{"formula": "Li2InGaSe4", "sg": "I-4, No. 82", "case": "Ga-site Si, 1 of 5 replaced", "xc": "GGA-PBEsol", "substitution energy [eV]": 1.74}
{"formula": "AuCu2Zn", "sg": "Pmmm", "case": "(110) surface, 13.1 Å film", "xc": "HSE", "WF [eV]": 4.81}
{"formula": "Na5CuO2S", "sg": "P4/mmm, No. 123", "case": "Cu-site Co, 1 of 4 replaced", "xc": "HSE", "theoretical widest band gap in the vicinity of the Fermi level [eV]": 2.690, "theoretical HOMO-LUMO gap [eV]": 2.690, "net μ_spin per cell [μB]": 2, "maximum site-projected spin moment [μB]": 1.959}
{"formula": "Zr3RhCo2Ga3", "case": "thin film exposing the (10-10) face, about 12 Å thick, orientation given in the ordered crystal's axes, with manganese in place of the outermost cobalt", "xc": "GGA-PBEsol", "density of states within about 0.2 eV of the Fermi energy [states/eV per atom]": 0.848, "near-E_F spin polarization [%]": -2.40}
{"formula": "CsZnAs", "sg": "P63/mmc", "case": "neutral Zn-on-As antisite, 24-atom cell, from the pure elements", "xc": "SevenNet-l3i5 (machine-learned potential)", "formation energy E_f [eV]": 1.62}
{"formula": "Cs2PtF6", "sg": "P-3m1", "case": "(11-20) surface, 9.3 Å film", "xc": "HSEsol", "theoretical minimum direct energy gap [eV]": 4.367}
{"formula": "SrYAgSTe2", "sg": "Cmcm", "case": "neutral Y vacancy, 36-atom cell", "xc": "r2SCAN+D3(BJ)-ATM", "remark": "doubtful: the cell, or its vacuum, may be too small for this result", "net μ_spin per cell [μB]": 0.000, "maximum site-projected spin moment [μB]": 0.000}
{"formula": "ScIn2N3", "sg": "Immm", "case": "(010) surface, 4.6 Å film", "xc": "GGA-PBEsol", "ionisation energy [eV]": 4.28}
{"formula": "Ag4Mn3Te8", "sg": "R-3m, No. 166", "case": "Mn-site Al, 1 of 6 replaced", "xc": "r2SCAN+rVV10", "remark": "doubtful: it includes the strain energy of another functional's geometry", "substitution energy [eV]": -0.02}
{"formula": "NbRu2Li", "sg": "Fm-3m, No. 225", "xc": "GGA-PBEsol", "cell volume per atom [Å³/atom]": 13.8}
{"formula": "NbPd5", "sg": "C2/m, No. 12", "case": "Pd-site Pt (site 2 of 3), Pt doping level: 5%", "xc": "r2SCAN+SOC", "density of states within about 0.4 eV of the Fermi energy [states/eV per atom]": 0.740}
{"formula": "Y2Au2Sn", "sg": "P42/mnm", "xc": "HSE", "density of states within about 0.4 eV of the Fermi energy [states/eV per atom]": 0.356}